DFT results

r2SCAN+rVV10 predicts that an unsupported (001) nanosheet comprising 3 cationic layers of orthorhombic Pca21-ZrO₂ (polar c axis, OH⁻ groups added to the positive face and H⁺ ions to the negative face, 1 of each per 27 Å² surface cell) (remark: not checked against measurements) has an interlayer separation Δz between cation planes 1 and 2 (plane 1 at the positive polar surface) of 2.460 Å and an interlayer separation Δz between cation planes 2 and 3 (plane 1 at the positive polar surface) of 2.487 Å. r2SCAN+rVV10 predicts that an unsupported (111) nanosheet comprising 5 cationic layers of c-HfO₂ (Fm-3m) (at +1.5% biaxial strain, bare, held to its symmetry) (remark: not checked against measurements; keeps its phase only while its symmetry is held) has an interlayer spacing between cation layers 1 and 2 (numbered from the surface, averaged over both faces) of 2.814 Å and an interlayer spacing between cation layers 2 and 3 (numbered from the surface, averaged over both faces) of 2.868 Å. r2SCAN+rVV10 predicts that an unsupported (010) nanosheet comprising 6 cationic layers of orthorhombic Pca21-Hf₀.₅Zr₀.₅O₂ (P ∥ c, alternating Hf/Zr planes, unpassivated) (remark: not checked against measurements) has an interlayer spacing between cation layers 1 and 2 (numbered from the surface, averaged over both faces) of 2.264 Å, an interlayer spacing between cation layers 2 and 3 (numbered from the surface, averaged over both faces) of 2.703 Å and an interlayer spacing between cation layers 3 and 4 (numbered from the surface, averaged over both faces) of 2.327 Å.